## amorphous gallium-zinc oxide (5:1 Ga:Zn), O atom (bonded to 2 Ga and 1 Zn; 2.99 Å from the defect) at interstitial H (charge -1; as a hydroxyl; nearest metals Ga at 2.3 Å, Zn at 2.4 Å, Ga at 2.5 Å, Ga at 2.6 Å and Ga at 2.7 Å)
HSE06 on r2SCAN geometries results
remark: such values missed their lab check; a learned potential made the glass; metals trap two of the electrons, and in HSE06 such forms are almost never as stable as charge +1; includes a lasting rearrangement of the glass
¹⁷O NMR quadrupolar coupling parameter C_Q: 5.42 MHz

## amorphous indium gallium zinc oxide with an atomic ratio of In:Ga:Zn = 3:1:2, O atom (bonded to 2 In and 1 Ga; 2.43 Å from the defect) at an O vacancy holding one H (charge -1; as H on metal; the missing O was bonded to 2 In, 1 Ga and 1 Zn; nearest metals Zn at 1.9 Å, Ga at 2.0 Å, In at 2.1 Å, In at 2.4 Å and Ga at 3.4 Å)
LAK on r2SCAN geometries results
remark: such values missed their lab check; a learned potential made the glass; it may ionize in a larger cell; metals trap two of the electrons, and in HSE06 such forms are almost never as stable as charge +1
¹⁷O NMR quadrupolar coupling parameter C_Q: 4.89 MHz

## amorphous indium-zinc oxide (2:1 In:Zn), O atom (bonded to 1 In and 2 Zn at 1.94 to 2.10 Å), quenched structure 1, no defects
r2SCAN with semicore states results
remark: such values missed their lab check; a learned potential made the glass
¹⁷O NMR quadrupolar coupling parameter C_Q: 4.26 MHz

## amorphous In2O3 (a-In2O3), O atom (bonded to 4 In; 3.39 Å from the defect) at interstitial H (charge -1; as H on metal; nearest metals In at 1.8 Å, In at 2.0 Å, In at 2.2 Å, In at 3.0 Å and In at 3.4 Å)
DFT (r2SCAN) results
remark: such values missed their lab check; a learned potential made the glass; usually not the lowest form at this charge; includes a lasting rearrangement of the glass; the sign means little, as η is near 1
¹⁷O NMR quadrupolar coupling parameter C_Q: 2.16 MHz
quadrupolar asymmetry parameter η_Q: 0.92

## amorphous indium-zinc oxide (1:3 In:Zn), O atom (bonded to 2 In and 2 Zn; 2.19 Å from the defect) at interstitial H (charge +1; as a hydroxyl; nearest metals Zn at 2.4 Å, Zn at 2.4 Å, Zn at 2.4 Å, In at 2.5 Å and In at 2.7 Å)
DFT (r2SCAN) results
remark: such values missed their lab check; a learned potential made the glass; the sign means little, as η is near 1
¹⁷O NMR quadrupolar coupling parameter C_Q: 1.05 MHz
quadrupolar asymmetry parameter η_Q: 0.94

## amorphous indium gallium zinc oxide with an atomic ratio of In:Ga:Zn = 2:2:1, O atom (bonded to 3 Ga; 3.59 Å from the defect) at interstitial H (charge -1; as a hydroxyl; nearest metals Zn at 2.5 Å, Ga at 2.5 Å, In at 2.7 Å, Ga at 2.8 Å and Ga at 2.8 Å)
DFT (r2SCAN) results
remark: such values missed their lab check; a learned potential made the glass; metals trap two of the electrons, and in HSE06 such forms are almost never as stable as charge +1
¹⁷O NMR quadrupolar coupling parameter C_Q: 5.08 MHz
quadrupolar asymmetry parameter η_Q: 0.07

## amorphous indium-gallium oxide (3:1 In:Ga), O atom (bonded to 2 In and 1 Ga; 3.32 Å from the defect) at an O vacancy holding one H (charge +1; as H on metal; the missing O was bonded to 3 In and 1 Ga; nearest metals Ga at 1.8 Å, In at 2.3 Å, In at 2.4 Å, In at 2.8 Å and In at 3.7 Å)
HSE06 on r2SCAN geometries results
remark: such values missed their lab check; a learned potential made the glass
¹⁷O NMR quadrupolar coupling parameter C_Q: 5.51 MHz

## amorphous phase of InGaZnO4 (3 K/ps quench), O atom (bonded to 2 In and 1 Ga at 1.84 to 2.18 Å), quenched structure 7, no defects
LAK on r2SCAN geometries results
remark: such values missed their lab check; a learned potential made the glass
¹⁷O NMR quadrupolar coupling parameter C_Q: 3.81 MHz

## amorphous indium gallium zinc oxide with an atomic ratio of In:Ga:Zn = 2:1:2, O atom (bonded to 4 Zn; 3.07 Å from the defect) at interstitial H (charge -1; as H on metal; nearest metals Zn at 1.6 Å, In at 2.0 Å, Zn at 2.8 Å, Zn at 3.5 Å and Zn at 3.6 Å)
LAK on r2SCAN geometries results
remark: such values missed their lab check; a learned potential made the glass; usually not the lowest form at this charge
¹⁷O NMR quadrupolar coupling parameter C_Q: -1.94 MHz

## amorphous indium gallium zinc oxide with an atomic ratio of In:Ga:Zn = 1:3:6, O atom (bonded to 1 In, 1 Ga and 1 Zn; 2.88 Å from the defect) at an O vacancy (charge +2; the missing O was bonded to 1 Ga and 3 Zn; nearest metals Zn at 2.2 Å, Ga at 2.5 Å, Zn at 2.6 Å, Zn at 2.7 Å and Zn at 3.4 Å)
DFT (r2SCAN) results
remark: such values missed their lab check; a learned potential made the glass
¹⁷O NMR quadrupolar coupling parameter C_Q: 5.79 MHz
quadrupolar asymmetry parameter η_Q: 0.75

## amorphous indium gallium zinc oxide with an atomic ratio of In:Ga:Zn = 4:1:1, O atom (bonded to 1 In and 3 Zn; 2.83 Å from the defect) at interstitial H (charge -1; as H on metal; nearest metals In at 1.8 Å, Zn at 2.1 Å, In at 2.6 Å, Zn at 2.8 Å and In at 3.0 Å)
HSE06 on r2SCAN geometries results
remark: such values missed their lab check; a learned potential made the glass; usually not the lowest form at this charge
¹⁷O NMR quadrupolar coupling parameter C_Q: -1.60 MHz

## amorphous indium gallium zinc oxide with an atomic ratio of In:Ga:Zn = 1:1:2, O atom (bonded to 1 In and 3 Zn at 1.92 to 2.28 Å), quenched structure 2, no defects
DFT (r2SCAN) results
remark: such values missed their lab check; a learned potential made the glass
¹⁷O NMR quadrupolar coupling parameter C_Q: -1.79 MHz
quadrupolar asymmetry parameter η_Q: 0.80

## amorphous indium-zinc oxide (1:1 In:Zn), O atom (bonded to 2 In and 1 Zn; 3.42 Å from the defect) at an O vacancy (charge 0; the missing O was bonded to 3 In and 1 Zn; nearest metals In at 2.0 Å, In at 2.4 Å, Zn at 2.6 Å, In at 2.8 Å and Zn at 3.4 Å)
HSE06 on r2SCAN geometries results
remark: such values missed their lab check; a learned potential made the glass
¹⁷O NMR quadrupolar coupling parameter C_Q: 5.51 MHz

## amorphous indium-zinc oxide (1:2 In:Zn), O atom (bonded to 2 In and 2 Zn at 1.91 to 2.36 Å), quenched structure 1, no defects
DFT (r2SCAN) results
remark: such values missed their lab check; a learned potential made the glass
¹⁷O NMR quadrupolar coupling parameter C_Q: 2.26 MHz
quadrupolar asymmetry parameter η_Q: 0.33

## amorphous indium gallium zinc oxide with an atomic ratio of In:Ga:Zn = 1:1:4, O atom (bonded to 2 In and 1 Zn; 2.84 Å from the defect) at an O vacancy holding two H (charge +2; as one H on metal and a hydroxyl; the missing O was bonded to 1 In and 3 Zn; nearest metals Zn at 1.9 Å, Zn at 2.0 Å, Zn at 2.4 Å, In at 2.6 Å and Ga at 3.1 Å)
LAK on r2SCAN geometries results
remark: such values missed their lab check; a learned potential made the glass
¹⁷O NMR quadrupolar coupling parameter C_Q: 5.58 MHz

## amorphous indium gallium zinc oxide with an atomic ratio of In:Ga:Zn = 1:4:1, O atom (bonded to 3 Ga at 1.87 to 2.03 Å), quenched structure 2, no defects
r2SCAN with semicore states results
remark: such values missed their lab check; a learned potential made the glass; the sign means little, as η is near 1
¹⁷O NMR quadrupolar coupling parameter C_Q: -4.11 MHz